Simulation summary

ωB97X-D3(BJ) predicts that gaseous Ge(SiH3) (name: (silyl)germanium) has a d(Ge–Si) of 2.418 angstrom.
B3LYP-D4/C-PCM gives the intermediate in the aqueous cleavage of the Ge-Si bond of Ge(OSiH3)2(SiH3)-SiH3 (a cluster model of SiGe under its native oxide) by HF (3 further explicit waters, etchant at 1 mol/L, associative path; at this point: adduct) a distance between the central Ge and the leaving Si of 2.388 angstrom, a new-bond length d(Ge–F) of 2.157 angstrom and an angle between the newly formed bond and the leaving-group bond of 82 degrees.
B3LYP-D4/C-PCM predicts that the second intermediate in the aqueous oxidation of the Ge-Si bond of Ge(OSiH3)3-SiH3 (a cluster model of SiGe under its native oxide) by H2O2 (3 further explicit waters, etchant at 1 mol/L, multistep oxidation; at this point: with the bond broken and nothing in its place) has a distance between the central Ge and the leaving Si of 4.338 angstrom.
B3LYP-D4/C-PCM predicts that the intermediate in the aqueous oxidation of the Ge-Si bond of GeH(SiH3)(OH)-SiH3 (a cluster model of SiGe) by HO2⁻ (3 further explicit waters, etchant at 1 mol/L, multistep oxidation; at this point: with the bond whole) has a distance between the central Ge and the leaving Si of 2.405 angstrom.
B3LYP-D4/C-PCM predicts that the intermediate in the aqueous cleavage of the Ge-Si bond of Ge(OH)2F-SiH3 (a cluster model of SiGe) by OH⁻ (3 further explicit waters, etchant at 1 mol/L, associative path; at this point: adduct) has a distance between the central Ge and the leaving Si of 2.385 angstrom.
PBE0-D3(BJ) gives gaseous Ge(SiCl3)Cl3 a R(Ge-Si), central atom-ligand of 2.379 angstrom, a R(Ge-Cl), central atom-ligand of 2.132 angstrom, an intrinsic atomic orbital partial charge on the central germanium of 0.74 e and a QTAIM charge on the central Ge of 1.34 e.
B3LYP-D4/C-PCM gives TS1 for aqueous H3PO4-assisted Ge–Si hydrolysis of the SiGe model cluster Ge(SiH3)(OH)2-SiH3 (3 further explicit waters, etchant at 1 mol/L, direct path with no adduct; at this point: Ge-O forms, Ge-Si breaks and H transfer) a distance between the central Ge and the leaving Si of 3.574 angstrom, an absolute value of the imaginary frequency of 52 cm⁻¹, an incipient Ge–O bond length of 1.826 angstrom and an angle θ between the incipient bond and the bond to the leaving group (LG) of 164 degrees.
B3LYP-D4/C-PCM gives the second intermediate in the aqueous cleavage of the Ge-Si bond of Ge(OH)3-SiH3 (a cluster model of SiGe) by water (3 further explicit waters, in pure water, associative path; at this point: with the bond broken and a new group on the center) a distance between the central Ge and the leaving Si of 4.375 angstrom.
B3LYP-D4/C-PCM predicts that the first transition state in the aqueous oxidation of the Ge-Si bond of GeH(SiH3)F-SiH3 (a cluster model of SiGe) by peracetic acid (3 further explicit waters, etchant at 1 mol/L, multistep oxidation; at this point: Si-O forms and 3 H transfers) has a distance between the central Ge and the leaving Si of 2.412 angstrom and an absolute value of the imaginary frequency of 542 cm⁻¹.
ωB97X-D3(BJ) gives the gas-phase silylation reaction GeCl4 + Si2H6 → GeCl3SiH3 + SiH3Cl a d(Ge–Si) of the new bond in the first product of 2.36 angstrom, a Mayer bond order of the first product's new germanium–silicon bond of 0.87, a Hirshfeld atomic charge of germanium in product 1 of 0.32 e, a length of the newly formed Si–Cl bond in the second product of 2.05 angstrom, a BO_Mayer(Si–Cl) of the new bond in product 2 of 1.13 and a Hirshfeld charge on Si in the second product of 0.34 e.
B3LYP-D4/C-PCM gives the first intermediate in the aqueous cleavage of the Ge-Si bond of Ge(SiH3)(OH)2-SiH3 (a cluster model of SiGe) by water (helped by ethylenediamine) (3 further explicit waters, etchant at 1 mol/L, associative path; at this point: adduct) a distance between the central Ge and the leaving Si of 2.400 angstrom.
B3LYP-D4/C-PCM predicts that the fifth transition state in the aqueous oxidation of the Ge-Si bond of Ge(OH)3-SiH3 (a cluster model of SiGe) by HO2⁻ (3 further explicit waters, etchant at 1 mol/L, multistep oxidation; at this point: Ge-O forms, O-O breaks and 2 H transfers) has a distance between the central Ge and the leaving Si of 4.734 angstrom, an absolute value of the imaginary frequency of 483 cm⁻¹, an incipient Ge–O bond length of 2.383 angstrom and an angle θ between the incipient bond and the bond to the leaving group (LG) of 101 degrees.
B3LYP-D4/C-PCM gives the 2nd intermediate in Ge-Si cleavage with HF2⁻(aq) as the etching species and the GeH(SiH3)F-SiH3 cluster standing in for SiGe (3 further explicit waters, etchant at 1 mol/L, associative path; at this point: with the bond broken and a new group on the center) a distance between the central Ge and the leaving Si of 3.736 angstrom.
B3LYP-D4/C-PCM predicts that the third transition state in the aqueous cleavage of the Ge-Si bond of GeHF2-SiH3 (a cluster model of SiGe) by F⁻ (3 further explicit waters, etchant at 1 mol/L, associative path; at this point: Ge-Si breaks) has a distance between the central Ge and the leaving Si of 3.453 angstrom and an absolute value of the imaginary frequency of 109 cm⁻¹.
B3LYP-D4/C-PCM predicts that the third transition state in the aqueous oxidation of the Ge-Si bond of Ge(SiH3)(OH)2-SiH3 (a cluster model of SiGe) by H2O2 with HF (3 further explicit waters, etchant at 1 mol/L, its parts already together, multistep oxidation; at this point: Ge-Si breaks and H transfer) has a distance between the central Ge and the leaving Si of 2.615 angstrom and an absolute value of the imaginary frequency of 184 cm⁻¹.
B3LYP-D4/C-PCM gives TS1 for Ge-Si hydrolysis of GeHF2-SiH3 (SiGe cluster model) in water (3 further explicit waters, in pure water, associative path; at this point: Ge-O forms and H transfer) a distance between the central Ge and the leaving Si of 2.400 angstrom, an absolute value of the imaginary frequency of 98 cm⁻¹, an incipient Ge–O bond length of 2.141 angstrom and an angle θ between the incipient bond and the bond to the leaving group (LG) of 90 degrees.